[r2SCAN+D3(BJ)] Cd2Hg2SeTe3 (R3m), (11-20) surface, 6.9 Å film (remark: doubtful: it includes the strain energy of another functional's geometry): E_surf = 0.33 J/m^2
[DFT-PBEsol] AuCuSn8 (C222), (010) surface, 11.6 Å slab: E_surf = 0.43 J/m^2
[DFT-PBEsol] Sc2O3 (scandium sesquioxide) (R3m), (11-20) surface, 5.1 Å slab: E_surf = 1.12 J/m^2
[PBE+D3] LiAg2 (P2/m), (001) surface, 20.7 Å slab (remark: doubtful: it includes the strain energy of another functional's geometry): E_surf = 1.27 J/m^2
[DFT-PBEsol] B2NP (R3m), (11-20) surface, 7.2 Å slab: E_surf = 0.72 J/m^2
[DFT-PBEsol] Hg5S3Se2 (R3m), (11-20) surface, 6.4 Å slab: E_surf = 0.22 J/m^2
[DFT-PBEsol] WC-type NbN (P-6m2), (11-20) surface, 11.8 Å film (remark: doubtful: it includes the strain energy of another functional's geometry): E_surf = 3.17 J/m^2
[DFT-PBEsol] epsilon-dititanium nitride (P4_2/mnm), (001) surface, 7.6 Å slab (remark: doubtful: it includes the strain energy of another functional's geometry): E_surf = 3.09 J/m^2
[DFT-PBEsol] AgCuS2 (P2_1/c), (010) surface, 9.5 Å slab (remark: doubtful: it includes the strain energy of another functional's geometry): E_surf = 0.99 J/m^2
[PET-OMat-S (machine-learned potential)] ThPdSn (F-43m), (110) surface, 14.2 Å slab: E_surf = 1.21 J/m^2
[DFT-PBE] Ni3Sn4 (C2/m), (110) surface, 7.8 Å slab: E_surf = 1.01 J/m^2
[DFT-PBE] ZnSO4 (zinc(II) sulfate) (I-4), (100) surface, 10.0 Å slab: E_surf = 0.35 J/m^2
[revPBE] HfTiN (Cmmm), (100) surface, 13.9 Å film (remark: doubtful: it includes the strain energy of another functional's geometry): E_surf = 2.10 J/m^2
[PET-OMat-S (machine-learned potential)] Pb3Sn2S5 (C2/m), (010) surface, 8.8 Å slab: E_surf = 0.22 J/m^2
[r2SCAN+D4] wurtzite mercury(II) telluride (P6_3mc), (10-10) surface, 4.0 Å slab (remark: doubtful: it includes the strain energy of another functional's geometry): E_surf = 0.19 J/m^2
[DFT (LDA)] SrCaTe2 (P4/mmm), (110) surface, 19.4 Å slab (remark: doubtful: it includes the strain energy of another functional's geometry): E_surf = 0.39 J/m^2
[PET-OMat-S (machine-learned potential)] Pt2GeSi (Pmn2_1), (100) surface, 7.3 Å slab: E_surf = 1.18 J/m^2
[MACE-MPA-0 (machine-learned potential)] CoS2 (Pa-3), (001) surface, 10.8 Å film: E_surf = 0.43 J/m^2
[DFT-PBEsol] gamma-TiCu, (001) surface, 17.5 Å slab: E_surf = 2.73 J/m^2
[DFT-PBE] MgLiP (P-62m), (10-10) surface, 22.7 Å slab: E_surf = 0.87 J/m^2
[DFT-PBE] ZrPtSi2 (Pmn2_1), (010) surface, 11.6 Å slab: E_surf = 1.71 J/m^2
[PBE+D3(BJ)] cubic dimagnesium silicide, (110) surface, 11.2 Å slab (remark: doubtful: it includes the strain energy of another functional's geometry): E_surf = 1.09 J/m^2
[DFT-r2SCAN] B20 NiSi (P213), (001) surface, 4.5 Å film (remark: doubtful: it includes the strain energy of another functional's geometry): E_surf = 1.07 J/m^2
[RPBE] rock salt scandium(III) nitride, (110) surface, 14.2 Å slab (remark: doubtful: it includes the strain energy of another functional's geometry): E_surf = 2.49 J/m^2